Computed values

| Crystal | Symmetry | Case | Functional | Result |
|---|---|---|---|---|
| Hf2MgO5(001) slab | Cmcm | 15.5 Å thick layer | HSE06@PBE | calculated smallest direct gap 5.426 eV |
| Ni2Ru4Lu5Y | I4/mmm | - | PET-OMat-S (machine-learned potential) | shear modulus (Hill average) 49.30 GPa; Young's modulus (Hill average) 128.8 GPa; highest zone-centre vibration of the computed cell 192.5 cm⁻¹; energy of mixing from Y3Ru2Ni and Lu3Ru2Ni in the P4/mmm structure 4.001 meV/atom; Poisson's ratio (Hill average) 0.306; longitudinal speed of sound in a polycrystal 3.985 km/s |
| lanthanum yttriate(10-11) slab | R-3 | 9.8 Å thick layer | HSE06 hybrid DFT | calculated smallest direct gap 4.087 eV |
| SnSi3C2Ge2 | Pm | neutral vacant Si site (site 5 of 6), supercell size: 32 atoms, reference: pure elements | DFT (PBEsol) | formation energy 2.39 eV |